- tetragonal Ni2MnGe (P4/mmm): DFT (r2SCAN) net spin moment 0.00 μB per atom
- monoclinic Co7Al3 (C2/m): DFT (r2SCAN) net spin moment 1.06 μB per atom
- cubic NbWCr2 (Fm-3m): DFT (r2SCAN) net spin moment 0.16 μB per atom
- orthorhombic CuNi(CN)4 (Cmcm): r²SCAN+rVV10 net spin moment 0.00 μB per atom